[RPBE] epsilon-Ti2N (P42/mnm, #136) (remark: not checked against measurements): ρ₀λ product along a (constant mean free path approximation) = 20.2 ×10⁻¹⁶ Ω m², (ρ₀λ)_c, constant mean free path = 7.67 ×10⁻¹⁶ Ω m², orientation-averaged ρ₀λ figure of merit in the constant-mean-free-path approximation = 13.1 ×10⁻¹⁶ Ω m²
[r2SCAN-D4//ωB97X-D3(BJ)] reaction RuCl(CO)4(g) + e⁻ → Ru(CO)4(g) + Cl⁻(g) (remark: not checked against measurements): thermodynamic threshold energy at 0 K = -0.68 eV
[r2SCAN-D4//ωB97X-D3(BJ)] gas-phase dissociative ionization e⁻ + MoMeCl → MoCl⁺ + CH3 + 2 e⁻ (remark: not checked against measurements): thermodynamic threshold energy at 0 K = 10.53 eV
[CCSD(T)//PBE0-D3(BJ)] gas-phase reaction ZrCp2(NH2)2 → ZrCp2(NH2) + NH2 (remark: not checked against measurements): BDE_298 = 334.6 kJ/mol
[scalar-relativistic MP2] isolated neutral V–Cd atom pair, energies in the center-of-mass system, collision at zero impact parameter, lowest state found (remark: not checked against measurements): distance of closest approach at 1000 eV = 0.604 Å, distance of closest approach at 3000 eV = 0.4199 Å
[scalar-relativistic r2SCAN] isolated neutral Cs–Bi atom pair, stationary Bi atom bombarded by Cs at the stated lab energy, classical treatment, repulsive wall only, lowest state found (remark: not checked against measurements): Sn(E = 164 eV) = 522 eV Å², Sn(E = 491 eV) = 988 eV Å², Sn(E = 1636 eV) = 1880 eV Å², Sn(E = 4908 eV) = 3120 eV Å²
[LAK on r2SCAN geometries] amorphous InGaZnO_x (In/Ga/Zn molar ratio 1/1/2), O atom (bonded to 2 In and 1 Ga; 2.47 Å from the defect) at an O vacancy (charge 0; the missing O was bonded to 1 In and 2 Ga; nearest metals Ga at 1.5 Å, Ga at 1.6 Å, In at 2.3 Å, Zn at 3.1 Å and Ga at 3.4 Å) (remark: such values missed their lab check; a learned potential made the glass; the sign means little, as η is near 1): C_Q (e²qQ/h) of ¹⁷O = 4.87 MHz
[ωB97M-V//PBE0-D3(BJ)] the gas-phase reaction ZnCl2(OMe2) → ZnCl2 + Me2O (remark: not checked against measurements): BDE_298 = 68.6 kJ/mol, Gibbs energy change on reaction at 298 K and 1 bar = 29 kJ/mol, Gibbs energy change on reaction at 500 K and 1 bar = 1 kJ/mol, Gibbs energy change on reaction at 700 K and 1 bar = -26 kJ/mol
[r2SCAN+rVV10] AlN(0001) covered by 3/4 ML NH2 + 1/4 ML NH3 at Al atop sites, band of the less bonded N-H stretch of hydrogen-bonded NH2 bonded to Al (3 modes per cell), 1.0 nm² surface cell (remark: the slab has an unscreened polarization field): minimum harmonic wavenumber among the band's modes = 3519 cm⁻¹, harmonic vibrational frequency of the band's highest mode = 3524 cm⁻¹
[HSE06 on r2SCAN geometries] gallium zinc oxide (amorphous, 2 Ga per 1 Zn), Zn atom (neighbours O at 1.92, 1.93, 1.95 and 2.23 Å; nearest metal Ga at 2.93 Å; 3.97 Å from the defect) at an O vacancy (charge +1; the missing O was bonded to 3 Ga; nearest metals Ga at 1.5 Å, Ga at 2.0 Å, Ga at 2.9 Å, Zn at 3.4 Å and Ga at 3.5 Å) (remark: not checked against measurements; a learned potential made the glass; the isotropic part lacks core polarization; this form is never the stable one in HSE06): isotropic ⁶⁷Zn hyperfine coupling constant = 7.1 MHz, principal value of A(⁶⁷Zn) with the smallest magnitude = 6.6 MHz, principal value of A(⁶⁷Zn) with the second-largest magnitude = 7.0 MHz, principal ⁶⁷Zn HFCC (largest in magnitude) = 7.9 MHz
[transition-state theory on r2SCAN+rVV10] SiO2(101) (α-cristobalite, 4.9 Si-H/nm²), reaction Si-H* + BuSH → Si-SBu* + H2 (BuSH = butanethiol), in-plane cell area 1.63 nm², pressure of the gas 10 Pa (remark: this method missed its lab check on sticking probabilities): Arrhenius activation energy at 250 °C, relative to the adsorbed state = 1.87 eV, log10 A (s⁻¹), reaction from the adsorbed state, 250 °C = 11.7, log10 of the rate constant from the adsorbed state in s⁻¹ at 250 °C = -6.3, log10(k_−1/s⁻¹) for the reverse step at 250 °C = -13.8, log10 of the reaction probability at 250 °C = -20.0
[ωB97M-V//ωB97X-D3(BJ)] the gas-phase dissociative ionization e⁻ + WH3 → WH2 + H⁺ + 2 e⁻ (remark: not checked against measurements): thermodynamic threshold energy at 0 K = 16.38 eV
[r2SCAN with semicore states] amorphous InGaZnO_x (In/Ga/Zn molar ratio 2/2/1), O atom (bonded to 1 In, 2 Ga and 1 Zn at 1.87 to 2.22 Å), quenched structure 5, no defects (remark: such values missed their lab check; a learned potential made the glass): C_Q (e²qQ/h) of ¹⁷O = -2.08 MHz
[r2SCAN+rVV10] hydroxylated α-Al2O3(0001) with a bridging OH density of 15.3 nm⁻², band of the O-H stretch of hydrogen-bonded OH bonded to two Al (the 3rd highest in wavenumber of 4 such; one mode per cell) at the reacting site before the step O-H* + O-MoF5* → (O)2MoF4* + HF (earlier: MoF6 binds at O-H and loses F as HF), 1.4 nm² surface cell (remark: such values missed their lab check in r2SCAN+rVV10): harmonic vibrational frequency = 3671 cm⁻¹, harmonic wavenumber with deuterium substituted for hydrogen = 2675 cm⁻¹
[r2SCAN+rVV10] wurtzite GaN with Y on 8.33% of the cation sites, (0001) film at -1% biaxial strain, one quasi-random Ga44Y4N48 cell (remark: not checked against measurements): √(C33^D/ρ) = 7.68 km/s
[PBE0-D3(BJ)//ωB97X-D3(BJ)] splitting of a free CF2Cl2 molecule into neutral CFCl2 and F fragments (remark: not checked against measurements): D_0 = 4.73 eV